Computed values

At the HSE06 level, a (10-10) slab of Rb3HCl2 in P-3m1, no. 164 (11.7 Å thick layer) shows a calculated smallest direct gap of 3.525 eV.
According to GGA-PBEsol, a (010) film of GaAl2N3 (about 14 Å thick ({110} on the underlying cubic axes)) has a calculated smallest direct gap of 2.445 eV.
At the sX-LDA level, the (100) surface of BaSbO2Cl in Cmcm (11.6 Å film) shows a calculated smallest direct gap of 2.447 eV.
At the HSEsol level, Y2Ge3N4O3 in P-42_1m, no. 113 shows a calculated smallest direct gap of 3.952 eV and a hole mass (harmonic mean over directions) of 1.746 m_e.